DFT results

hexagonal close-packed titanium, Sn_Ti | RPBE (remark: the same calculation in PBEsol missed its lab check) | defect relaxation volume 3.7 Å³ | dE_f/dε for biaxial strain in the (001) plane, tension positive -3 meV/% | dE_f/dε (uniaxial stress ∥ [100], tensile ε > 0) -1 meV/%
cubic Sc2O3 in Ia-3, Al on Sc's site, in its lowest form at each charge | DD-r2SCAN (remark: not checked against measurements) | relaxation volume for q = +1, EF at the VBM -6.0 Å³ | ΔV_rel (q = +1, EF = EC) -4.7 Å³
elemental silicon-I, (V_Si + Ga_Si) complex, in the lowest-lying minimum on its diffusion path | DFT (r2SCAN) (remark: this method missed its lab check) | relaxation volume for q = -1, EF at the VBM -7.9 Å³ | ΔV_rel (q = -1, EF = EC) -5.1 Å³
rock-salt TiC in Fm-3m, B on C's site next to a vacancy of C, in the lowest form on its migration path | DFT (PBEsol) (remark: a rival form or path lies close; not checked against measurements) | defect relaxation volume 2.8 Å³
CaF2-type nickel disilicide, (V_Si + Ge_Si) complex, in the lowest-lying minimum on its diffusion path | DFT (r2SCAN) (remark: not checked against measurements) | defect relaxation volume -7.9 Å³
elemental tantalum in Im-3m, #229, Rh_Ta | DFT (r2SCAN) | ΔV_rel, 216-site supercell -5.7 Å³ | separation between the defect atom and its nearest Ta neighbour 2.83 Å | net atomic charge of the Rh defect atom from Bader analysis -1.48 e
β-trisilicon tetranitride, (H_i + C_N) complex, lowest-energy structure taken separately for each charge | DFT (r2SCAN) (remark: the pair may not be bound; not checked against measurements) | relaxation volume for q = +2, EF at the VBM 4.5 Å³ | ΔV_rel (q = +2, EF = EC) 9.1 Å³ | dE_f/dε_∥ ((001) biaxial strain, tension positive, charge state +2, EF = E_VBM) -327 meV/% | strain derivative of the defect formation energy under uniaxial tension along [100], charge state +2, Fermi level at the VBM -94 meV/%
zircon (ZrSiO4), Na_i, in the lowest-lying minimum on its diffusion path | hybrid DFT (HSE06) (remark: not checked against measurements) | relaxation volume for q = +1, EF at the VBM 8.4 Å³ | ΔV_rel (q = +1, EF = EC) 12.8 Å³
HfSiO4 in I41/amd, Ge on Hf's site, in its lowest form at each charge | hybrid DFT (HSE06) (remark: not checked against measurements) | relaxation volume in charge state 0 -8.6 Å³ | dE_f/dε for biaxial strain in the (001) plane, tension positive, q = 0 311 meV/% | minimum ∂E_form/∂ε over orientations, uniaxial tension along [100] with lateral relaxation, charge state 0 131 meV/% | strain sensitivity of the defect formation energy under [100] uniaxial tensile stress, signed maximum over orientations (q = 0) 164 meV/%
anatase titanium(IV) oxide in I4_1/amd, #141, Cu_i, in the lowest-lying minimum on its diffusion path | DFT (r2SCAN) (remark: not checked against measurements) | relaxation volume for q = +2, EF at the VBM 7.7 Å³ | ΔV_rel (q = +2, EF = EC) 6.6 Å³
B3 aluminium arsenide, (V_As + V_Al) complex, lowest-energy structure taken separately for each charge | DD-r2SCAN (remark: not checked against measurements) | relaxation volume for q = -2, EF at the VBM -25.1 Å³ | ΔV_rel (q = -2, EF = EC) -19.3 Å³ | dE_f/dε_∥ ((001) biaxial strain, tension positive, charge state -2, EF = E_VBM) 128 meV/% | strain derivative of the defect formation energy for uniaxial stress along [110] (tensile strain positive), charge state -2, EF at the VBM, minimum over defect orientations 46 meV/% | max. dE_f/dε over orientations (uniaxial stress ∥ [110], tensile ε > 0, q = -2, EF = E_VBM) 81 meV/%
3C-carborundum, V_C, lowest-energy structure taken separately for each charge | DD-r2SCAN (remark: not checked against measurements) | relaxation volume for q = +2, EF at the VBM -0.4 Å³ | ΔV_rel (q = +2, EF = EC) -1.0 Å³ | dE_f/dε_∥ ((001) biaxial strain, tension positive, charge state +2, EF = E_VBM) 7 meV/% | strain derivative of the defect formation energy under uniaxial tension along [110], charge state +2, Fermi level at the VBM 4 meV/%